{"formula": "SiO₂ on (11̄00)-oriented GaN", "case": "O atom (bonded to 2 Si at 1.59 to 1.65 Å with an angle of 129°; 3.9 Å from the defect's centre; 3.3 Å into the amorphous SiO2 from the interface) at an N vacancy (charge +3; 0.6 Å into the GaN from the interface) in a stack", "xc": "HSE06 ΔSCF", "remark": "atoms' shifts narrowly missed their lab check; one small model of the interface; includes a wider rearrangement of the stack; atoms move off their sites; not converged with the cell's size", "O 1s CLS vs. mean BE inside defect-free a-SiO₂ [eV]": 3.18}
{"formula": "InGaZnO₄ in the amorphous state", "case": "O atom (neighbours In at 2.08 Å (which has 5 O), In at 2.12 Å (4 O), In at 2.38 Å (4 O); H at 2.25 Å; 2.16 Å from the defect) at an O vacancy with one H 3.5 Å away (charge -1; as H on metal; the missing O was bonded to 3 In and 1 Ga; the metals nearest to the vacant site are In at 1.6 Å, In at 1.8 Å, In at 2.2 Å, Zn at 3.5 Å and Ga at 3.6 Å)", "xc": "LAK ΔSCF on r2SCAN geometries", "remark": "not checked against measurements; a learned potential made the glass; metals trap two of the electrons, and in HSE06 such forms are almost never as stable as charge +1; without the cell's charged background, about 0.2 eV higher per unit of positive charge", "E_B(O 1s) − ⟨E_B(O 1s, defect-free film)⟩ [eV]": -1.27}
{"formula": "GeO2 on Ge(001) (model 2)", "case": "O atom (bonded to 2 Ge at 1.77 to 1.80 Å with an angle of 134°; 3.5 Å from the defect's centre; 0.3 Å into the Ge from the interface) at a Ge dangling bond (backed by three Ge) (charge -1; 2.0 Å into the Ge from the interface) in a stack", "xc": "r2SCAN ΔSCF on HSE06 geometries", "remark": "atoms' shifts narrowly missed their lab check; one small model of the interface; includes this model's interface dipole", "O 1s CLS vs. mean BE inside defect-free a-GeO₂ [eV]": -1.60}
{"formula": "amorphous Al₂O₃ capped with amorphous ZrO₂", "case": "O atom (bonded to 4 Zr at 2.07 to 2.78 Å; 3.1 Å from the defect's centre; 5.9 Å into the amorphous ZrO2 from the other interface) at an O vacancy (charge +2; 5.7 Å into the amorphous ZrO2 from the interface) in a stack", "xc": "PBEsol ΔSCF on HSE06 geometries", "remark": "atoms' shifts narrowly missed their lab check; one small model of the interface; includes a wider rearrangement of the stack", "O 1s CLS vs. mean BE inside defect-free a-ZrO₂ [eV]": 0.56, "O 1s ΔBE (initial-state part, ref. mean BE inside a-ZrO₂ without the defect) [eV]": 0.56, "core-hole relaxation contribution to the O 1s chemical shift vs. the defect-free a-ZrO₂ interior average [eV]": 0.00}
{"formula": "Si(110)–SiO₂ interface", "case": "O atom (bonded to 2 Si at 1.61 to 1.62 Å with an angle of 165°; 2.4 Å from the defect's centre; 3.0 Å into the amorphous SiO2 from the interface) at an O vacancy (charge 0; 0.9 Å into the amorphous SiO2 from the interface) in a stack", "xc": "PBEsol ΔSCF on HSE06 geometries", "remark": "atoms' shifts narrowly missed their lab check; one small model of the interface", "O 1s binding energy shift with respect to the same atom without the defect [eV]": -0.27, "initial-state O 1s binding energy shift relative to the same atom in the defect-free structure [eV]": 0.13, "final-state contribution to the O 1s core-level shift relative to the same atom without the defect [eV]": -0.40}
{"formula": "a-GaZnO (Ga:Zn = 5:1)", "case": "O atom (of a hydroxyl; neighbours Ga at 1.89 Å (which has 4 O), Ga at 1.92 Å (4 O); H at 0.972 Å; 0.97 Å from the defect) at interstitial H (charge +1; as a hydroxyl; nearest metals Ga at 2.4 Å, Ga at 2.5 Å, Ga at 2.9 Å, Ga at 3.1 Å and Zn at 3.3 Å)", "xc": "r2SCAN ΔSCF", "remark": "a learned potential made the glass; without the cell's charged background, about 0.2 eV higher per unit of positive charge", "E_B(O 1s) − ⟨E_B(O 1s, defect-free film)⟩ [eV]": 2.06}
{"formula": "Pt(111)-(2×2)-O (θ = 1/4, fcc sites)", "case": "O atom (in C9H9O3Ru; bonded to C; O-C 1.17 Å; one of 2 alike) of the adsorbed product of the step Ru(dmbd)(CO)3 → C9H9O3Ru* + H* (Ru(dmbd)(CO)3 dissociates at a C-H bond of one of the diene's methyls; dmbd = 2,3-dimethylbutadiene), adsorbed at an areal density of 0.94/nm²", "xc": "PBEsol ΔSCF on r2SCAN+rVV10 geometries", "remark": "not checked against measurements; the program warned about the relaxation's electronic state; the product may have lower forms", "O 1s CLS after adding the surface's pre-adsorption work function (ref. O bonded to C in Ru(dmbd)(CO)₃ gas) [eV]": -2.25}
{"formula": "hydroxylated hexagonal La2O3(0001), with 10.0 OH per nm²", "case": "surface O atom (bonded to H and 2 La, and to Hf of the adsorbate; level with the adsorbate-free surface's top heavy atom) beside the adsorbed product of the step O-Hf(NMe2)3* + H2O → O-Hf(NMe2)2(OH)* + HNMe2 (earlier: Hf(NMe2)4 binds at O-H and loses NMe2 as HNMe2), coverage 0.83 per nm²", "xc": "PBEsol ΔSCF on r2SCAN+rVV10 geometries", "remark": "its lab check passed, but had no case like this; one of several forms of this termination; the surface is metastable, as it has a lower form; the substrate's O line converged slowly; the product may have lower forms; a little less sure, as it converged slowly", "XPS chemical shift of O 1s from the substrate component [eV]": 2.46}
{"formula": "HfO2/nitrided SiO2 on Si(001)", "case": "O atom (bonded to 2 Si at 1.64 to 1.66 Å with an angle of 139°; 2.0 Å from the defect's centre; 0.1 Å into the Si from the Si/SiO2 interface at the channel's lower face) at a Si dangling bond (backed by two Si and one O) with added F (charge 0; 0.2 Å into the amorphous SiO2 from the Si/SiO2 interface at the channel's lower face) in a stack", "xc": "PBEsol ΔSCF on HSE06 geometries", "remark": "atoms' shifts narrowly missed their lab check; one small model of the interface", "O 1s binding energy shift with respect to the same atom without the defect [eV]": 0.15, "initial-state O 1s binding energy shift relative to the same atom in the defect-free structure [eV]": 0.12, "final-state contribution to the O 1s core-level shift relative to the same atom without the defect [eV]": 0.03}
{"formula": "rhombohedral LaAlO3", "sg": "R-3c", "case": "F on O's site next to Sr on La's site, charge 0, atom: O with 2 Al at 1.89 Å, 3 La at 2.57 to 2.76 Å and 1 Sr at 2.61 Å, 2.6 Å from the defect", "xc": "r2SCAN ΔSCF", "remark": "such values missed their lab check", "ΔBE(O 1s) vs. defect-free bulk [eV]": -0.08, "initial-state term of ΔE_B(O 1s) (defective minus perfect crystal) [eV]": -0.16, "final-state relaxation contribution to the O 1s BE shift from the perfect-lattice value [eV]": 0.08}
{"formula": "amorphous SiO2 on amorphous InGaZnO4 (model 2)", "case": "O atom (bonded to 2 Si at 1.63 to 1.64 Å with an angle of 126°; 2.7 Å from the defect's centre; 1.1 Å into the amorphous SiO2 from the interface) at an O vacancy with added N (charge -1; 1.7 Å into the amorphous SiO2 from the interface) in a stack", "xc": "r2SCAN ΔSCF on HSE06 geometries", "remark": "atoms' shifts narrowly missed their lab check; one small model of the interface; includes this model's interface dipole", "O 1s CLS vs. mean BE inside defect-free a-InGaZnO₄ [eV]": 0.78}
{"formula": "pristine GaN(101̄0)", "case": "O atom (bonded to H and C; donating an H bond to N) of intact adsorbed hexafluoroacetylacetone (enol), adsorbed at an areal density of 1.01/nm²", "xc": "HSE06 ΔSCF on r2SCAN+rVV10 geometries", "remark": "not checked against measurements; at best metastable, as a reacted form is lower", "O 1s XPS chemical shift vs. O bonded to H and C in gaseous hexafluoroacetylacetone [eV]": -3.96}
{"formula": "monoclinic HfO₂(1̄11) hydroxylated to 2.3 bridged and 2.3 terminal OH groups/nm²", "case": "O atom (in HOZn; bonded to H and Zn, and to Hf of the surface) of the adsorbed product of the step O-ZnEt* + H2O → O-Zn(OH)* + C2H6 (earlier: ZnEt2 binds at O-H and loses Et as C2H6), adsorbed at an areal density of 0.76/nm²", "xc": "HSE06 ΔSCF on r2SCAN+rVV10 geometries", "remark": "not checked against measurements; the product may have lower forms", "O 1s binding energy shift relative to O bonded to 2 H in gas-phase H₂O [eV]": -3.09}
{"formula": "amorphous InGa₃Zn₂O₈ capped with amorphous Al₂O₃", "case": "O atom (bonded to 3 Al at 1.80 to 2.06 Å; 5.1 Å from the defect's centre; 3.2 Å into the amorphous Al2O3 from the interface) at an O vacancy (charge 0; 1.2 Å into the amorphous Al2O3 from the interface) in a stack", "xc": "HSE06 ΔSCF", "remark": "atoms' shifts narrowly missed their lab check; one small model of the interface; includes a wider rearrangement of the stack; atoms move off their sites", "O 1s binding energy shift with respect to the same atom without the defect [eV]": 0.49}
{"formula": "α-Al2O3", "sg": "R-3c", "case": "C on O's site next to Zn on Al's site, charge +1, atom: O with 1 C at 1.57 Å, 2 Al at 1.84 to 1.94 Å and 1 Zn at 2.23 Å, 1.6 Å from the defect", "xc": "r2SCAN ΔSCF", "remark": "such values missed their lab check", "ΔBE(O 1s) vs. defect-free bulk [eV]": 1.33, "initial-state term of ΔE_B(O 1s) (defective minus perfect crystal) [eV]": 1.87, "final-state relaxation contribution to the O 1s BE shift from the perfect-lattice value [eV]": -0.54}
{"formula": "amorphous SiO₂ capped with amorphous Al₂O₃", "case": "O atom (bonded to 1 H at 0.97 Å, 1 Si at 1.68 Å and 1 Al at 2.01 Å; bonded to the added H; 0.5 Å into the amorphous SiO2 from the interface) at an O vacancy with added 2 H (charge +4; 1.4 Å into the amorphous Al2O3 from the interface) in a stack", "xc": "PBEsol ΔSCF on HSE06 geometries", "remark": "atoms' shifts narrowly missed their lab check; one small model of the interface; includes a wider rearrangement of the stack; an unsure alignment; the passivant doesn't stay bonded at the defect; includes this model's interface dipole", "O 1s CLS vs. mean BE inside defect-free a-Al₂O₃ [eV]": 3.90, "O 1s ΔBE (initial-state part, ref. mean BE inside a-Al₂O₃ without the defect) [eV]": 3.30, "core-hole relaxation contribution to the O 1s chemical shift vs. the defect-free a-Al₂O₃ interior average [eV]": 0.60}